bare monoclinic ZrO2(-111), O atom (bonded to 2 H, and to Zr of the surface; donating an H bond to O) of intact adsorbed H2O, coverage 0.75 per nm² | PBEsol ΔSCF on r2SCAN+rVV10 geometries (remark: its lab check passed, but had no case like this; at best metastable, as a reacted form is lower) | binding energy Eb of the oxygen 1s level with respect to the vacuum level of the surface without adsorbates (calibrated to one measured line): 538.16 eV | oxygen 1s core-electron binding energy shift (ΔCEBE) from the same level in the substrate: 2.82 eV
aminated monoclinic HfO2(001) slab with 3.8 NH2 and 3.8 OH per nm², both in bridge sites, O atom (bonded to H and C; donating an H bond to O) of intact adsorbed hexafluoroacetylacetone (enol), 0.95 nm⁻² coverage | r2SCAN ΔSCF on r2SCAN+rVV10 geometries (remark: its lab check passed, but had no case like this; the surface is metastable, as it has a lower form; at best metastable, as a reacted form is lower; a bond of the surface opens) | binding energy Eb of the oxygen 1s level with respect to the vacuum level of the surface without adsorbates (calibrated to one measured line): 537.44 eV | oxygen 1s core-electron binding energy shift (ΔCEBE) from the same level in the substrate: 2.73 eV | initial-state contribution to the substrate-referenced oxygen 1s binding-energy shift: 1.12 eV | core-hole screening contribution to the O 1s BE shift relative to the substrate signal: 1.61 eV
chlorinated (0001) surface of α-Al2O3 carrying 5.1 terminal (singly bonded) Cl and 5.1 bridging OH per nm², surface O atom (bonded to 3 Al, and to Ti of the adsorbate; 2.6 Å below the adsorbate-free surface's top heavy atom; one of 3 alike) beside the adsorbed product of the step O-H* + Ti(OiPr)4 → O-Ti(OiPr)3* + iPrOH, 0.73 nm⁻² coverage | PBEsol ΔSCF on r2SCAN+rVV10 geometries (remark: its lab check passed, but had no case like this; the product may have lower forms) | binding energy Eb of the oxygen 1s level with respect to the vacuum level of the surface without adsorbates (calibrated to one measured line): 538.25 eV | oxygen 1s core-electron binding energy shift (ΔCEBE) from the same level in the substrate: 0.21 eV
hydroxylated α-cristobalite SiO2(101) (single silanols, 4.9 OH/nm²), surface O atom (bonded to Si, and to Ga of the adsorbate; 0.3 Å below the adsorbate-free surface's top heavy atom) beside the adsorbed product of the step O-Ga(NMe2)2* + H → O-Ga(NMe2)(NMeCH2)* + H2 (earlier: Ga(NMe2)3 monomer binds at O-H and loses NMe2 as HNMe2), 0.61 nm⁻² coverage | HSE06 ΔSCF on r2SCAN+rVV10 geometries (remark: its lab check passed, but had no case like this; the product may have lower forms) | binding energy Eb of the oxygen 1s level with respect to the vacuum level of the surface without adsorbates (calibrated to one measured line): 536.82 eV | oxygen 1s core-electron binding energy shift (ΔCEBE) from the same level in the substrate: -1.13 eV
fluorinated anatase TiO2(101), with 5.2 terminal F and 5.2 bridging F per nm², O atom (in Cl2MoO2; bonded to Mo, and to 2 Ti of the surface) of reacted MoO2Cl2 (turned into Cl2FMoO2 (with F from the slab, on F and Ti)), 0.86 nm⁻² coverage | r2SCAN ΔSCF on r2SCAN+rVV10 geometries (remark: its lab check passed, but had no case like this; other products may be lower) | binding energy Eb of the oxygen 1s level with respect to the vacuum level of the surface without adsorbates (calibrated to one measured line): 537.48 eV | oxygen 1s core-electron binding energy shift (ΔCEBE) from the same level in the substrate: 0.14 eV | initial-state contribution to the substrate-referenced oxygen 1s binding-energy shift: 0.02 eV | core-hole screening contribution to the O 1s BE shift relative to the substrate signal: 0.12 eV
(0001)-oriented wurtzite-phase ZnO, surface-hydroxylated to 5.6 bridging OH groups/nm², surface O atom (bonded to H and Zn, and to Sn of the adsorbate; donating an H bond to O; 0.6 Å above the adsorbate-free surface's top heavy atom) beside the adsorbed product of the step O-SnMe(NMe2)2* + H2O → O-SnMe(NMe2)(OH)* + HNMe2 (earlier: SnMe(NMe2)3 binds at O-H and loses NMe2 as HNMe2), 0.92 nm⁻² coverage | HSE06 ΔSCF on r2SCAN+rVV10 geometries (remark: its lab check passed, but had no case like this; the slab has an unscreened polarization field; the slab's own field lowers the top's lines by roughly 0.2 eV against the substrate's; the product may have lower forms) | binding energy Eb of the oxygen 1s level with respect to the vacuum level of the surface without adsorbates (calibrated to one measured line): 534.29 eV | oxygen 1s core-electron binding energy shift (ΔCEBE) from the same level in the substrate: 1.17 eV